LiAu (space group Fd-3m) by DFT-PBE => energy of formation -0.49 eV per atom
Yb4Bi3 (space group I-43d), no spin by r2SCAN+rVV10 => energy of formation -1.06 eV per atom